Simulation summary

- Ti2Ru (I4/mmm), V substituting for Ti, 1 in 18: r2SCAN+SOC substitution energy E_sub 0.21 eV
- PtSbSe (#31), (010) surface, d_slab = 20.7 Å: BEEF-vdW (remark: doubtful: it includes the strain energy of another functional's geometry) specific surface energy 1.17 J m⁻²
- orthorhombic SiS2 (Ibam), Rh substituting for Si, 25% Rh: PBEsol+SOC total spin magnetic moment of the cell 0.983 μB, largest on-site spin moment 0.384 μB, largest absolute orbital contribution to an atom's magnetic moment 0.002 μB
- α-yttrium fluorosulfide (#129), substitutional arsenic impurity at the sulfur site (As_S), site fraction 1/8: DFT (r2SCAN) substitution energy E_sub 3.43 eV
- YTaN2O (#26): DFT (r2SCAN) directional harmonic mean hole mass ⟨1/m_h*⟩⁻¹ 0.910 m_0
- MnNi5 (P-62m): DFT (PBEsol) lowest ω_opt(Γ) (< 0 if imaginary) 152.9 cm⁻¹
- Cd5ZnS5Te (Cm), neutral S vacancy (site 5 of 5), 36-atom cell, from the pure elements: BEEF-vdW (remark: doubtful: it includes the strain energy of another functional's geometry) formation energy 2.33 eV
- ScNbPt2Sn2 (Pmn21), neutral Sc interstitial, 24-atom cell, from the pure elements: DFT (r2SCAN) formation energy -0.12 eV
- WTiO4 (#4), neutral titanium-on-tungsten antisite defect (Ti_W), 24-atom supercell, referenced to the pure elements: r2SCAN+rVV10 formation energy -4.18 eV
- ordered Sn0.25Ge0.75 (#44), (010) surface, H-capped slab of thickness 6.8 Å: hybrid DFT (HSE06) computed band gap 0.57 eV
- RbLaSe2 (#166), (11-20) surface, d_slab = 13.2 Å: DFT (r2SCAN) specific surface energy 0.59 J m⁻²
- ZnSbI (Cmcm), sheet, 1 layer: PBEsol+D3(BJ) CBM depth below vacuum 3.89 eV